DFT results

Heusler Ni2MnSn (Fm-3m) by GGA-PBEsol → density of states within about 0.2 eV of the Fermi level 0.654 states/eV per atom, mean Fermi velocity 4.462 10⁵ m/s, spin polarisation near the Fermi level -25.80 %, largest spin moment on one atom 3.565 μB